DFT results

TASK predicts that a near-interface H interstitial at Al$_2$O$_3$ on GaN(0001) (3.5 Å into the GaN from interface 2, the N face, (000-1), of GaN against Al2O3, bonded to 1 N at charge +1, bonded to 3 Ga at charge -1) (remark: one site in one model; its depth differs with its charge; the same calculation in HSE06 missed its lab check) has a +1/-1 trap level above the GaN valence band edge of 2.60 eV.
TASK gives an N vacancy near the interface of Si3N4 on the polar faces of GaN (1.2 Å into the amorphous Si3N4 from interface 1, the Ga face, (0001), of GaN against Si3N4, at a site bonded to 1 Ga + 2 Si) (remark: one site in one model; the glass itself may hold the carrier; the same calculation in HSE06 missed its lab check) a +1/0 trap level above the GaN valence band edge of 2.38 eV and a 0/-1 trap level above the GaN valence band edge of 2.46 eV.
r²SCAN predicts that an unsaturated bond on a Ga atom bonded to three N atoms, close to the interface of SiO$_2$ on the polar faces of GaN (0.6 Å into the GaN from interface 1, the Ga face, (0001), of GaN against SiO2) (remark: one site in one model; the same calculation in HSE06 failed its lab check on Si and SiC) has a +1/0 trap level above the GaN valence band edge of 2.23 eV.